According to HSE06 (relaxed in HSE06), an O vacancy in amorphous In-Ga oxide (In:Ga = 2:1) (Fermi level at the conduction band minimum, against ½O2) (remark: a learned potential made the glass; not checked against measurements) has a standard deviation over samples of the lowest formation energy plus long-range migration barrier (charge +2) of 0.32 eV.

At the r2SCAN meta-GGA level, V_O defect in amorphous In-Ga-Zn oxide, In/Ga/Zn = 1/1/4 (E_F − E_CBM = 0, Δμ = 0 with respect to ½O2) (remark: a learned potential made the glass; not checked against measurements) shows a standard deviation over samples of the lowest formation energy plus long-range migration barrier (charge +2) of 0.17 eV.

At the HSE06 (relaxed in HSE06) level, H at an interstitial site in amorphous In-Ga-Zn oxide (In:Ga:Zn = 1:2:1 at. ratio) (E_F − E_CBM = 0, Δμ = 0 with respect to ½H2) (remark: a learned potential made the glass; the activation energy is too high, to judge by measurements) shows a standard deviation over samples of the lowest formation energy plus long-range migration barrier (charge +1) of 0.11 eV.

According to HSE06 (relaxed in HSE06), H at an interstitial site in amorphous In-Ga-Zn oxide (In:Ga:Zn = 3:1:1 at. ratio) (E_F − E_CBM = 0, Δμ = 0 with respect to ½H2) (remark: a learned potential made the glass; the activation energy is too high, to judge by measurements) has a standard deviation over samples of the lowest formation energy plus long-range migration barrier (charge +1) of 0.13 eV.

According to r2SCAN meta-GGA, H at an interstitial site in amorphous In-Ga-Zn oxide (In:Ga:Zn = 1:1:2 at. ratio) (E_F − E_CBM = 0, Δμ = 0 with respect to ½H2) (remark: a learned potential made the glass; the activation energy is too high, to judge by measurements) has a standard deviation over samples of the lowest formation energy plus long-range migration barrier (charge +1) of 0.04 eV.

According to HSE06 (relaxed in HSE06), V_O in a-In-Zn-O (In:Zn = 1:5) (E_F − E_CBM = 0, Δμ = 0 with respect to ½O2) (remark: a learned potential made the glass; not checked against measurements) has a standard deviation over samples of the lowest formation energy plus long-range migration barrier (charge +2) of 0.23 eV.

At the DD-PBE0 level, hydrogen interstitial defect in a-Ga-Zn-O, Ga/Zn = 1/2 (E_F − E_CBM = 0, Δμ = 0 with respect to ½H2) (remark: a learned potential made the glass; the activation energy is too high, to judge by measurements) shows a standard deviation over samples of the lowest formation energy plus long-range migration barrier (charge +1) of 0.13 eV.

At the HSE06 (relaxed in HSE06) level, interstitial H in amorphous In-Ga-Zn oxide (In:Ga:Zn = 5:1:3) (Fermi level at the conduction band minimum, against ½H2) (remark: a learned potential made the glass; the activation energy is too high, to judge by measurements) shows a standard deviation over samples of the lowest formation energy plus long-range migration barrier (charge +1) of 0.04 eV.

At the HSE06 (relaxed in HSE06) level, H at an interstitial site in amorphous In-Ga-Zn oxide (In:Ga:Zn = 2:1:2 at. ratio) (E_F − E_CBM = 0, Δμ = 0 with respect to ½H2) (remark: a learned potential made the glass; the activation energy is too high, to judge by measurements) shows a standard deviation over samples of the lowest formation energy plus long-range migration barrier (charge +1) of 0.12 eV.

At the HSE06 hybrid DFT level, V_O defect in amorphous In-Ga-Zn oxide, In/Ga/Zn = 2/1/1 (E_F − E_CBM = 0, Δμ = 0 with respect to ½O2) (remark: a learned potential made the glass; not checked against measurements) shows a standard deviation over samples of the lowest formation energy plus long-range migration barrier (charge +2) of 0.26 eV.